Calculated properties

interstitial H near SiO<sub>2</sub> on Si-strained Si<sub>0.75</sub>Ge<sub>0.25</sub>(001) (5.4 Å into the amorphous SiO2 from interface 1, bonded to 1 O at charge +1, bonded to 1 Si at charge -1) was studied in r2SCAN (remark: one site in one model; its depth differs with its charge; the same calculation in HSE06 missed its lab check), where its disproportionation energy U_eff for 2 D^q → D^(q+1) + D^(q−1), q = 0 equals -0.59 eV.

Within RPBE on rescaled r²SCAN geometries, an unsupported 0.71-nm-thick nanosheet with (100) faces, made of CoSi<sub>2</sub> (cobalt silicide) in Fm-3m (5 atomic layers, both faces Si-terminated, with 7.1 O atoms/nm² adsorbed in an ordered layer on the top face) (remark: this method missed its lab check on elements' work functions) is found to have a (Φ<sub>top</sub> + Φ<sub>bottom</sub>)/2 of 4.98 eV.